Q: What does scalar-relativistic LDA give for the potassium–hafnium neutral-atom pair in isolation (head-on approach along the lowest potential curve found, at the stated c.m. energy) (remark: not checked against measurements)?
A: The closest-approach distance at 300 eV is 0.832 angstrom, the closest-approach distance at 1000 eV is 0.597 angstrom and the closest-approach distance at 3000 eV is 0.4257 angstrom.

Q: What does scalar-relativistic r2SCAN give for the scandium–rhenium neutral-atom pair in isolation (head-on approach along the lowest potential curve found, at the stated c.m. energy) (remark: not checked against measurements; lacks spin-orbit coupling, which matters here)?
A: The closest-approach distance at 1 eV is 1.665 angstrom, the closest-approach distance at 3 eV is 1.593 angstrom, the closest-approach distance at 10 eV is 1.457 angstrom, the closest-approach distance at 30 eV is 1.280 angstrom and the closest-approach distance at 100 eV is 1.052 angstrom.

Q: What does scalar-relativistic MP2 give for the hydrogen–chromium neutral-atom pair in isolation (head-on approach along the lowest potential curve found, at the stated c.m. energy) (remark: not checked against measurements; less sure, as one determinant describes the pair poorly)?
A: The closest-approach distance at 1000 eV is 0.1474 angstrom and the closest-approach distance at 3000 eV is 0.0715 angstrom.

Q: What does scalar-relativistic r2SCAN give for the manganese–ruthenium neutral-atom pair in isolation (head-on approach along the lowest potential curve found, at the stated c.m. energy) (remark: not checked against measurements)?
A: The closest-approach distance at 1000 eV is 0.598 angstrom and the closest-approach distance at 3000 eV is 0.4172 angstrom.